cyclo[CCCH2CH2CHCHCHCH2]* → cyclo[CCCH2CH2CCHCHCH2]* + H* on Rh(211); r²SCAN+rVV10//rev-vdW-DF2 (remark: the same calculation in rev-vdW-DF2 missed its lab check; the slab's lower magnetic state isn't used); intrinsic activation energy of the surface step, from the adsorbed reactant: 0.84 eV
decomposition of surface-bound CH3C(CH)C(CH2)(CH3)O to surface-bound CH3C(C)C(CH2)(CH3)O and hydrogen adatom on Ru(0001); optB88-vdW//rev-vdW-DF2 (remark: the same calculation in rev-vdW-DF2 missed its lab check); intrinsic activation energy of the surface step, from the adsorbed reactant: 0.11 eV
Ta(CH3)Cl4* → TaCl4* + CH3* on Al-terminated Al3Ta(110); optB88-vdW//rev-vdW-DF2 (remark: the same calculation in rev-vdW-DF2 missed its lab check); intrinsic activation energy of the surface step, from the adsorbed reactant: 0.39 eV
Ir(CH2CHCH)(a) → Ir(a) + CH2CHCH(a) on the (111) face of iridium; RPBE//rev-vdW-DF2 (remark: the saddle has no imaginary mode on a rigid slab); intrinsic activation energy of the surface step, from the adsorbed reactant: 1.17 eV
decomposition of surface-bound SiHF to surface-bound SiH and fluorine adatom on Mo(111); rev-vdW-DF2 (remark: this method missed its lab check); intrinsic activation energy of the surface step, from the adsorbed reactant: 0.20 eV
SiBrI(ads) → SiBr(ads) + I(ads) on Si-terminated tetragonal MoSi2(112); RPBE//rev-vdW-DF2; intrinsic activation energy of the surface step, from the adsorbed reactant: 0.07 eV
elementary step SiHN(C(CH3)(NCH3))(CH3)* → SiN(C(CH3)(NCH3))(CH3)* + H* on the nickel-terminated (100) surface of δ-Ni2Si (lattice parameters b < a < c); optB88-vdW//rev-vdW-DF2 (remark: the same calculation in rev-vdW-DF2 missed its lab check; the surface itself rearranges); intrinsic activation energy of the surface step, from the adsorbed reactant: 0.04 eV
(CH3)3CN transfer from adsorbed WO((CH3)3CN) to the W(110) surface (leaving adsorbed WO); RPBE//rev-vdW-DF2 (remark: an earlier saddle may be higher); intrinsic activation energy of the surface step, from the adsorbed reactant: 1.19 eV
Ti(NH2)(HI)I* dissociation into Ti(NH2)I* and HI* on the N/Ti-terminated TiN(100) surface; r²SCAN+rVV10//rev-vdW-DF2 (remark: the same calculation in rev-vdW-DF2 missed its lab check; the top lies below the separated reactants or products); intrinsic activation energy of the surface step, from the adsorbed reactant: 0.12 eV
cleavage of boron from surface-bound BBB, with B2 and B both staying adsorbed, on CoSi2(111) terminated by silicon; rev-vdW-DF2 (remark: this method missed its lab check; a pose that displaces a surface atom is lower; the saddle has no imaginary mode on a rigid slab; the surface itself rearranges; a lower path, on which other bonds change too, may exist); intrinsic activation energy of the surface step, from the adsorbed reactant: 0.81 eV
loss of one F atom from adsorbed Al(CH3)2F to the Al/Ni-terminated NiAl(110) surface, leaving Al(CH3)2* and F*; optB88-vdW//rev-vdW-DF2 (remark: the same calculation in rev-vdW-DF2 missed its lab check; the top lies below the separated reactants or products); intrinsic activation energy of the surface step, from the adsorbed reactant: 0.56 eV; TS energy vs. gas-phase reactant: -0.79 eV
reaction Hf(CH3NCH2)(N(CH3)2)* → Hf(N(CH3)2)* + CH3NCH2* on Hf/N-terminated HfN(100); r²SCAN+rVV10//rev-vdW-DF2 (remark: the same calculation in rev-vdW-DF2 missed its lab check; the program warned about an electronic state; the saddle has no imaginary mode on a rigid slab); intrinsic activation energy of the surface step, from the adsorbed reactant: 1.81 eV
loss of one H atom from adsorbed CH2CCCHCHC to the Ni/Si-terminated NiSi(111) surface, leaving CHCCCHCHC* and H*; rev-vdW-DF2 (remark: this method missed its lab check); intrinsic activation energy of the surface step, from the adsorbed reactant: 1.49 eV
loss of one Cl atom from adsorbed IrCl2 to the Al/Ir-terminated IrAl(110) surface, leaving IrCl* and Cl*; optB88-vdW//rev-vdW-DF2 (remark: the same calculation in rev-vdW-DF2 missed its lab check; only an estimate, as no saddle converged); intrinsic activation energy of the surface step, from the adsorbed reactant: 0.29 eV
CH3CH(CH2)CH3 transfer from Al(CH3CH(CH2)CH3)3Cl* to the Al/Sc-terminated Al3Sc(111) surface to give Al(CH3CH(CH2)CH3)2Cl* and CH3CH(CH2)CH3*; rev-vdW-DF2 (remark: this method missed its lab check); intrinsic activation energy of the surface step, from the adsorbed reactant: 0.75 eV
the reaction SiH2OC(CH3)(CHC(CH3)(O))* → acac* + SiH2* on Si-terminated NiSi2(111), acac: acetylacetonate; optB88-vdW//rev-vdW-DF2 (remark: the same calculation in rev-vdW-DF2 missed its lab check); intrinsic activation energy of the surface step, from the adsorbed reactant: 1.16 eV